crystal	case	method	remark	result
InGaZnO4 (amorphous, low density, 5.24 g/cm³)	In atom (bonded to 5 O at 2.09 to 2.25 Å), quenched sample no. 2, free of defects	r2SCAN with semicore states	such values missed their lab check, which had only other elements; a learned potential made the glass	¹¹⁵In NQCC (C_Q) 275 MHz
layered hexagonal ZnO co-doped with 4.17 cat% Na and 4.17 cat% Sc, held flat	zero pressure, one Zn44Na2Sc2O48 SQS	DFT-PBEsol	not checked against measurements	energy referenced to the wurtzite polymorph 94.0 meV per formula unit